Simulation summary

We ran MVS on Ti4TaGe5 in P4/mmm (remark: doubtful) and found that its refractive index at 193 nm is 1.702.
When simple hexagonal Si in P6/mmm (started as Cmcm) is calculated with GGA-PBEsol, the refractive index at 193 nm is 0.403 and the extinction coefficient at 193 nm is 2.791. In the lab, Si (Fd-3m) shows a refractive index of 3.5 (mid-infrared).